PET-OMat-S (machine-learned potential) gives VTaC2 (space group I41/amd) (+2% uniaxial strain along [100], other dimensions held) a strain energy of 7.071 meV/atom and a uniaxial stress σ (positive in tension) of 10.72 GPa. DFT (LDA) gives In3GaPAs3 (space group Pm) a cell volume per atom of 26 Å3/atom.